Simulation summary

Hf₅Pd₃ (P4/mmm) by PBEsol => atomic volume 18.5 Å^3/atom
Cu₆Sn (R-3m) by GFN1-xTB (tight binding) => atomic volume 14.1 Å^3/atom
C₂UV (Pnma) by PET-OMat-S (machine-learned potential) => atomic volume 11.9 Å^3/atom
BiPd₈Sn₂ (C2/m) by PBEsol => atomic volume 16.5 Å^3/atom
AgGaO₈SSe (Cm) by r2SCAN => atomic volume 12.8 Å^3/atom
Mg₃STe₂ (Imm2) by LAK => atomic volume 30.1 Å^3/atom
Cd₂Ge₃ (C2/m) by PBEsol => atomic volume 20.3 Å^3/atom
GeLa₂N₂Rh₂Si (Imma), at 2.5 GPa by PBEsol => atomic volume 16.2 Å^3/atom
Sr₄Zn (I4/mmm), +1.2% biaxial strain in the (100) plane by LDA => atomic volume 37.2 Å^3/atom
Ru2RhNi2Ga5 (R-3m) by SevenNet-l3i5 (machine-learned potential) => atomic volume 13.4 Å^3/atom
MgSe₄Sn₂Sr (Cmmm) by PBEsol => atomic volume 25.7 Å^3/atom
Pt₃Ru (P4/nmm), at 10 GPa by PET-OMAD-S (machine-learned potential) => atomic volume 14.1 Å^3/atom
Sr2NiO4 (Fd-3m) by r2SCAN => atomic volume 15.3 Å^3/atom
Al₁₂MoNb₂ (Cm) by r2SCAN => atomic volume 16.5 Å^3/atom
SSe₂Te₂Zn₅ (P1), P1 order with 39% unlike pairs by PBEsol => atomic volume 23.7 Å^3/atom
InCuO (P21/m) by r2SCAN => atomic volume 17.1 Å^3/atom
Br₂HTl (I4/mcm) by PET-OMat-S (machine-learned potential) => atomic volume 29.7 Å^3/atom
LaNi (Cmcm) by r2SCAN+rVV10 => atomic volume 22.3 Å^3/atom
Rb2SiH6 (Fm-3m), -2% biaxial strain in the (111) plane by HSE06 => atomic volume 14.6 Å^3/atom
Mo₃S₄Se₂ (Cm), at 4 GPa by PET-MAD-S 1.6+D3(BJ) (machine-learned potential) => atomic volume 17.3 Å^3/atom
Fe₃In₂Si₄ (Cmcm) by HSE06 => atomic volume 13.6 Å^3/atom
Mn₃RuTi₄ (Pmmm) by MS-PBEl => atomic volume 13.6 Å^3/atom
O₆Pb₂RuTa (P4/mmm), +2% biaxial strain in the (110) plane by PBEsol => atomic volume 13.0 Å^3/atom
Ti4RuNiAl6 (Imm2) by MACE-MPA-0 (machine-learned potential) => atomic volume 15.1 Å^3/atom